- amorphous oxide of In and Ga in the atomic ratio 1:5, Ga atom (bonded to 4 O; 3.88 Å from the defect) at an O vacancy holding one H (charge +1; as H on metal; the missing O was bonded to 1 In and 2 Ga; nearest metals Ga at 1.8 Å, In at 2.3 Å, Ga at 3.0 Å, Ga at 3.6 Å and Ga at 3.7 Å): r²SCAN (remark: not checked against measurements; a learned potential made the glass; includes a lasting rearrangement of the glass; without the cell's charged background, about 0.2 eV higher per unit of positive charge; with the core hole its sign may differ) initial-state Ga 1s binding-energy shift (relative to its element's mean in the defect-free film) -0.29 eV, initial-state Ga 1s binding-energy shift (relative to the same atom without the defect) 0.20 eV
- amorphous oxide of In and Ga in the atomic ratio 1:2, Ga atom (bonded to 5 O; 3.60 Å from the defect) at an O vacancy (charge +2; the missing O was bonded to 2 In and 1 Ga; nearest metals In at 1.6 Å, Ga at 2.6 Å, In at 2.6 Å, Ga at 3.1 Å and Ga at 3.6 Å): r²SCAN (remark: not checked against measurements; a learned potential made the glass; includes a lasting rearrangement of the glass; without the cell's charged background, about 0.2 eV higher per unit of positive charge; with the core hole its sign may differ) initial-state Ga 1s binding-energy shift (relative to its element's mean in the defect-free film) 0.42 eV, initial-state Ga 1s binding-energy shift (relative to the same atom without the defect) 0.31 eV